Relaxed structures from a DFT study of these cases:
- the reaction Zr* + F* + CH3SH(g) → Zr(SCH3)* + HF(g) at a top Zr atom (originally bonded to 6 F; already out on the surface, 6.4 Å from its lattice site) on fluorinated monoclinic ZrO2(-111), with 18.0 F per nm²
- the reaction Zr(SCH3)* + 3 F* → Zr vacancy + ZrF3(SCH3)(g) at a top Zr atom (originally bonded to 6 F; already out on the surface, 6.4 Å from its lattice site) on fluorinated monoclinic ZrO2(-111), with 18.0 F per nm²
- the reaction Zr* + 4 F* → Zr vacancy + ZrF4(g) at a top Zr atom (originally bonded to 6 F; already out on the surface, 6.4 Å from its lattice site) on fluorinated monoclinic ZrO2(-111), with 18.0 F per nm²
- the reaction Zr* + 4 F* + CH3SH(g) → Zr vacancy + ZrF3(SCH3)(g) + HF(g) at a top Zr atom (originally bonded to 6 F; already out on the surface, 6.4 Å from its lattice site) on fluorinated monoclinic ZrO2(-111), with 18.0 F per nm²
- a top Zr atom (originally bonded to 6 F; already out on the surface, 6.4 Å from its lattice site) carrying 1 SCH3 (the surface has 1 F fewer) on fluorinated monoclinic ZrO2(-111), with 18.0 F per nm²

They can include metastable forms and reference structures, such as a clean host or a free molecule. Learned potentials proposed many of the starting structures, and made any amorphous part.

A slab (1 C, 47 F, 3 H, 48 O, 1 S and 36 Zr atoms), relaxed in r2SCAN+rVV10 with the first 48 atoms held:
136
Lattice="11.9703 0 0 -4.9808 11.1149 0 0 0 30" pbc="T T F"
F 9.416 1.998 6.005
F 3.769 5.708 6.004
F -1.879 9.416 6
F 6.556 1.361 6.582
F 0.907 5.067 6.582
F 7.224 8.771 6.582
F 2.499 2.951 6.812
F 8.819 6.657 6.812
F 3.168 10.36 6.813
F -0.054 2.424 6.918
F 6.268 6.127 6.92
F 0.618 9.832 6.919
F 1.662 0.015 7.116
F 7.983 3.722 7.116
F 2.332 7.427 7.116
F 10.669 0.321 7.457
F 5.018 4.027 7.457
F -0.633 7.733 7.457
Zr 9.733 2.516 7.792
Zr 4.082 6.221 7.793
Zr -1.568 9.925 7.79
O 4.276 0.652 7.855
O -1.375 4.358 7.854
O 4.945 8.062 7.856
Zr 6.382 0.217 8.083
Zr 0.73 3.923 8.081
Zr 7.05 7.628 8.082
Zr 3.832 2.529 8.253
Zr -1.818 6.235 8.253
Zr 4.502 9.94 8.254
F 8.421 0.907 8.529
F 2.77 4.612 8.528
F -2.88 8.319 8.529
Zr 0.496 0.382 8.725
Zr 6.815 4.087 8.724
Zr 1.165 7.793 8.724
F 1.828 2.098 8.913
F 8.149 5.802 8.914
F 2.499 9.507 8.915
O 5.924 2.207 8.965
O 0.273 5.912 8.964
O 6.593 9.617 8.966
O -0.662 2.122 9.224
O 5.658 5.827 9.225
O 0.008 9.533 9.225
O 8.57 3.279 9.473
O 2.92 6.984 9.473
O -2.73 10.69 9.473
O 3.837 2.963 10.222
O -1.804 6.641 10.199
O 4.53 10.405 10.19
O 1.009 3.913 10.542
O 7.345 7.638 10.527
O 6.657 0.266 10.552
O 0.234 0.307 10.819
O 6.552 4.003 10.826
O 0.882 7.698 10.84
Zr -0.058 5.718 11.144
Zr 6.197 9.424 11.117
Zr 5.532 2.055 11.175
O 4.919 7.857 11.199
O 4.246 0.461 11.303
Zr -0.269 2.352 11.29
O -1.393 4.153 11.345
Zr 6.029 6.073 11.346
Zr 0.393 9.774 11.364
Zr 8.615 3.549 11.489
Zr -2.674 10.98 11.503
O 9.746 1.746 11.596
O 4.101 5.434 11.613
Zr 2.957 7.248 11.557
O -1.586 9.144 11.591
Zr -2.866 7.551 11.742
Zr 8.425 0.161 11.759
Zr 2.802 3.869 11.861
O 2.433 9.332 12.008
O 1.771 1.88 12.122
O 8.075 5.581 12.101
O 1.701 5.665 12.326
O -3.978 9.397 12.33
O 7.351 2.017 12.386
O 4.496 2.908 12.744
O -1.187 6.614 12.664
O 5.163 10.254 12.676
F -0.196 2.673 13.369
O 6.065 6.504 13.429
O 0.46 10.097 13.43
O 3.467 7.652 13.574
F 8.907 3.79 13.658
O -2.286 11.074 13.672
O 8.09 0.011 13.873
O -3.257 7.467 13.897
O 2.369 3.689 14.017
F 0.855 7.532 13.98
O 0.196 0.129 14.164
Zr 1.48 1.71 14.246
Zr 7.672 5.521 14.219
Zr 2.226 9.223 14.162
F -0.038 5.063 14.332
O 6.526 3.832 14.431
Zr -3.525 9.502 14.422
F 5.631 1.349 14.642
Zr -1.179 6.935 14.633
Zr 5.233 10.912 14.625
Zr 7.711 2.056 14.674
O 9.761 1.707 14.806
Zr 4.519 3.437 14.808
O 4.006 5.374 15.025
Zr 1.842 5.6 14.993
O -1.53 8.89 15.04
F 6.456 8.903 14.961
Zr 4.849 7.202 15.138
Zr -0.669 10.752 15.177
F 3.284 1.709 15.357
F 4.045 9.351 15.419
F 9.426 5.657 15.452
F 6.745 6.312 15.834
F 2.616 7.362 15.817
F 1.11 9.696 15.803
F 0.426 2.219 15.929
F -3.018 10.657 16.024
F 0.173 6.64 16.128
F 8.515 3.324 16.207
F 7.613 0.968 16.282
F 10.722 0.229 16.593
F 5.062 3.135 16.612
F 1.882 4.555 16.551
Zr 10.368 2.435 16.746
F 4.452 0.031 17.014
F 4.93 7.529 17.01
F -0.929 4.167 17.077
H 8.251 0.23 18.526
H 4.88 10.636 18.834
S 9.896 1.936 19.045
C 9.144 0.277 19.145
H 8.873 0.121 20.187

A slab (1 C, 47 F, 3 H, 48 O, 1 S and 36 Zr atoms), relaxed in r2SCAN+rVV10 with the first 48 atoms held:
136
Lattice="11.9703 0 0 -4.9808 11.1149 0 0 0 30" pbc="T T F"
F 9.416 1.998 6.005
F 3.769 5.708 6.004
F -1.879 9.416 6
F 6.556 1.361 6.582
F 0.907 5.067 6.582
F 7.224 8.771 6.582
F 2.499 2.951 6.812
F 8.819 6.657 6.812
F 3.168 10.36 6.813
F -0.054 2.424 6.918
F 6.268 6.127 6.92
F 0.618 9.832 6.919
F 1.662 0.015 7.116
F 7.983 3.722 7.116
F 2.332 7.427 7.116
F 10.669 0.321 7.457
F 5.018 4.027 7.457
F -0.633 7.733 7.457
Zr 9.733 2.516 7.792
Zr 4.082 6.221 7.793
Zr -1.568 9.925 7.79
O 4.276 0.652 7.855
O -1.375 4.358 7.854
O 4.945 8.062 7.856
Zr 6.382 0.217 8.083
Zr 0.73 3.923 8.081
Zr 7.05 7.628 8.082
Zr 3.832 2.529 8.253
Zr -1.818 6.235 8.253
Zr 4.502 9.94 8.254
F 8.421 0.907 8.529
F 2.77 4.612 8.528
F -2.88 8.319 8.529
Zr 0.496 0.382 8.725
Zr 6.815 4.087 8.724
Zr 1.165 7.793 8.724
F 1.828 2.098 8.913
F 8.149 5.802 8.914
F 2.499 9.507 8.915
O 5.924 2.207 8.965
O 0.273 5.912 8.964
O 6.593 9.617 8.966
O -0.662 2.122 9.224
O 5.658 5.827 9.225
O 0.008 9.533 9.225
O 8.57 3.279 9.473
O 2.92 6.984 9.473
O -2.73 10.69 9.473
O 3.827 2.943 10.207
O -1.818 6.654 10.201
O 4.528 10.383 10.205
O 6.654 0.234 10.503
O 0.975 3.877 10.505
O 7.351 7.654 10.54
O 0.239 0.301 10.833
O 6.553 3.997 10.83
O 0.876 7.729 10.83
Zr 5.555 2.014 11.086
Zr -0.088 5.715 11.122
Zr 6.222 9.421 11.136
O 4.243 0.472 11.323
Zr -0.291 2.342 11.289
Zr 6.026 6.061 11.335
O 4.943 7.861 11.275
O -1.394 4.136 11.376
Zr 0.385 9.773 11.357
O 4.079 5.427 11.536
Zr 2.944 7.23 11.539
Zr -2.681 10.963 11.542
O 9.719 1.737 11.605
Zr 8.607 3.56 11.56
O -1.583 9.148 11.598
Zr 8.432 0.146 11.764
Zr 2.755 3.906 11.797
Zr -2.874 7.561 11.782
O 2.442 9.332 12.035
O 8.065 5.621 12.088
O 1.758 1.892 12.155
O 1.684 5.673 12.153
O 7.287 1.945 12.336
O -3.984 9.398 12.399
O 4.574 2.996 12.666
O -1.189 6.59 12.674
O 5.197 10.341 12.693
F -0.272 2.503 13.411
O 5.924 6.178 13.448
O 0.47 10.143 13.428
O 3.475 7.584 13.573
O 8.744 3.699 13.686
O -2.293 11.092 13.693
O 2.461 3.731 13.934
O -3.253 7.407 13.93
O 8.132 0.028 13.953
F 0.806 7.592 14.013
Zr 2.189 9.159 14.144
Zr 7.737 5.45 14.211
Zr 1.476 1.714 14.26
F 0.103 5.062 14.314
O 0.218 0.1 14.489
Zr 7.777 2.098 14.539
F 6.214 8.745 14.513
F 5.659 1.376 14.613
Zr 4.578 3.344 14.578
Zr -1.122 6.873 14.642
Zr -3.528 9.433 14.609
Zr 5.231 10.738 14.682
O 6.513 3.777 14.784
F 9.832 1.596 15.002
Zr 4.77 6.991 15.065
O -1.487 8.832 15.051
Zr -0.655 10.725 15.18
F 3.377 1.832 15.375
O 4.008 5.121 15.358
F 3.891 9.244 15.414
Zr 1.795 5.123 15.547
F -2.486 5.573 15.489
F 0.964 2.971 15.772
F 6.716 6.255 15.796
F 2.603 7.051 15.832
F 1.116 9.639 15.811
F -2.663 10.786 16.04
F 0.152 6.408 16.243
F 7.639 1.785 16.412
F 7.834 8.73 16.411
F 5.756 10.416 16.638
F 4.734 0.287 16.913
F 5.117 7.725 16.912
F 2.058 4.641 17.332
Zr 6.486 9.02 18.192
H -2.447 8.859 18.396
H -1.629 10.413 18.667
F 7.219 7.383 18.817
C -2.378 9.725 19.054
F 4.92 9.399 19.181
S -3.966 10.631 19.18
H -2.096 9.39 20.049

A slab (1 C, 47 F, 3 H, 48 O, 1 S and 36 Zr atoms), relaxed in r2SCAN+rVV10 with the first 48 atoms held:
136
Lattice="11.9703 0 0 -4.9808 11.1149 0 0 0 30" pbc="T T F"
F 9.416 1.998 6.005
F 3.769 5.708 6.004
F -1.879 9.416 6
F 6.556 1.361 6.582
F 0.907 5.067 6.582
F 7.224 8.771 6.582
F 2.499 2.951 6.812
F 8.819 6.657 6.812
F 3.168 10.36 6.813
F -0.054 2.424 6.918
F 6.268 6.127 6.92
F 0.618 9.832 6.919
F 1.662 0.015 7.116
F 7.983 3.722 7.116
F 2.332 7.427 7.116
F 10.669 0.321 7.457
F 5.018 4.027 7.457
F -0.633 7.733 7.457
Zr 9.733 2.516 7.792
Zr 4.082 6.221 7.793
Zr -1.568 9.925 7.79
O 4.276 0.652 7.855
O -1.375 4.358 7.854
O 4.945 8.062 7.856
Zr 6.382 0.217 8.083
Zr 0.73 3.923 8.081
Zr 7.05 7.628 8.082
Zr 3.832 2.529 8.253
Zr -1.818 6.235 8.253
Zr 4.502 9.94 8.254
F 8.421 0.907 8.529
F 2.77 4.612 8.528
F -2.88 8.319 8.529
Zr 0.496 0.382 8.725
Zr 6.815 4.087 8.724
Zr 1.165 7.793 8.724
F 1.828 2.098 8.913
F 8.149 5.802 8.914
F 2.499 9.507 8.915
O 5.924 2.207 8.965
O 0.273 5.912 8.964
O 6.593 9.617 8.966
O -0.662 2.122 9.224
O 5.658 5.827 9.225
O 0.008 9.533 9.225
O 8.57 3.279 9.473
O 2.92 6.984 9.473
O -2.73 10.69 9.473
O 3.827 2.943 10.207
O -1.818 6.654 10.202
O 4.528 10.384 10.205
O 6.654 0.234 10.504
O 0.975 3.878 10.505
O 7.351 7.653 10.539
O 0.238 0.301 10.834
O 6.553 3.997 10.829
O 0.877 7.729 10.83
Zr 5.555 2.014 11.086
Zr -0.089 5.716 11.123
Zr 6.223 9.421 11.136
O 4.243 0.472 11.323
Zr -0.29 2.342 11.29
Zr 6.026 6.061 11.332
O 4.943 7.861 11.276
O -1.394 4.136 11.377
Zr 0.385 9.774 11.358
O 4.08 5.427 11.535
Zr 2.943 7.23 11.536
Zr -2.681 10.962 11.545
O 9.719 1.737 11.605
Zr 8.607 3.56 11.56
O -1.583 9.148 11.598
Zr 8.432 0.146 11.763
Zr 2.755 3.906 11.795
Zr -2.873 7.562 11.783
O 2.443 9.331 12.035
O 8.064 5.62 12.09
O 1.757 1.893 12.155
O 1.685 5.674 12.153
O 7.287 1.946 12.335
O -3.984 9.397 12.398
O 4.573 2.994 12.665
O -1.186 6.593 12.676
O 5.196 10.34 12.694
F -0.272 2.503 13.412
O 5.923 6.183 13.446
O 0.471 10.143 13.429
O 3.472 7.579 13.573
O 8.745 3.699 13.687
O -2.291 11.098 13.696
O 2.462 3.732 13.933
O -3.251 7.403 13.929
O 8.132 0.03 13.954
F 0.813 7.587 14.023
Zr 2.186 9.163 14.142
Zr 7.738 5.451 14.212
Zr 1.478 1.712 14.26
F 0.104 5.061 14.313
O 0.218 0.101 14.489
Zr 7.778 2.1 14.539
F 6.21 8.742 14.51
F 5.658 1.376 14.613
Zr 4.578 3.34 14.577
Zr -1.122 6.873 14.644
Zr -3.529 9.428 14.619
Zr 5.233 10.739 14.681
O 6.512 3.78 14.777
F 9.831 1.595 15.008
Zr 4.77 6.992 15.048
O -1.483 8.831 15.047
Zr -0.658 10.726 15.191
F 3.376 1.834 15.381
O 4.012 5.123 15.352
F 3.894 9.238 15.41
Zr 1.797 5.122 15.543
F -2.486 5.572 15.489
F 0.971 2.977 15.774
F 6.706 6.252 15.796
F 2.615 7.048 15.846
F 1.121 9.641 15.812
F -2.668 10.785 16.046
F 0.158 6.402 16.244
F 7.633 1.806 16.413
F 7.85 8.706 16.396
F 5.764 10.401 16.632
F 4.737 0.284 16.917
F 5.124 7.739 16.919
F 2.073 4.652 17.333
Zr 6.431 8.98 18.198
F 7.188 7.351 18.814
F -4.369 10.358 18.756
H 3.841 7.199 18.896
S 4.585 9.391 19.716
C 3.69 7.796 19.792
H 2.631 8.024 19.893
H 4.029 7.24 20.663

A molecule (1 C, 3 F, 3 H, 1 S and 1 Zr atoms), relaxed in r2SCAN+rVV10:
9
pbc="F F F"
Zr 1.257 -0.661 -0.194
F 1.745 0.144 1.461
F 2.283 -2.224 -0.515
F 1.519 0.619 -1.579
S -1.09 -1.231 -0.112
C -1.38 0.557 0.187
H -1.988 0.958 -0.62
H -1.884 0.678 1.143
H -0.462 1.16 0.23

A molecule (1 C, 3 F, 3 H, 1 S and 1 Zr atoms), relaxed in r2SCAN+rVV10:
9
pbc="F F F"
Zr -0.042 -0.584 1.321
F -0.668 -2.133 0.407
F -1.531 0.565 1.624
F 0.8 -1.05 2.956
S 1.536 0.555 -0.11
C 0.187 0.644 -1.353
H 0.037 1.684 -1.632
H 0.463 0.051 -2.222
H -0.78 0.268 -0.991
